Computed values

When Y2Mn2Ga (space group Cmmm) is calculated with LDA, the N(E) within ~0.2 eV of EF is 0.875 states/eV per atom.
We ran rSCAN on cubic InRhPtMg (space group F-43m) and found that its calculated VBM–CBM gap is 0.0 eV.
When wurtzite H4NF (at 3 GPa) is calculated with HSE06+BSE, the binding energy of the lowest Q = 0 exciton is 2.000 eV, the lowest dipole-allowed exciton energy is 6.568 eV and the index of refraction at 589 nm (excitons included) is 1.406. When H4NF (solid, P63mc) at ambient pressure is measured, the refractive index is 1.312 (long-wavelength limit, n infinity).
When monoclinic ordered In2S0.5Se0.5 (space group C2/m) (+2% biaxial strain in the (001) plane, other dimensions held) is calculated with HSE06 (remark: without LO-TO splitting), the highest phonon wavenumber at q = 0 (without LO–TO splitting) is 160 cm^-1.
We ran PBE0 on orthorhombic ordered Cd0.5Zn0.5Te (space group Pmc2_1) and found that its calculated VBM–CBM gap is 2.5 eV.
We ran r2SCAN-L on cubic RhPtScMg (space group F-43m) and found that its ΔEf is -1.0 eV per atom.
When tetragonal Mo3V3N4 (space group P4mm) is calculated with PET-OMat-S (machine-learned potential), the ΔEf is -0.7 eV per atom.
We ran r2SCAN+D3(BJ) on trigonal PtSrTeO6 (space group P312) and found that its ΔEf is -1.6 eV per atom.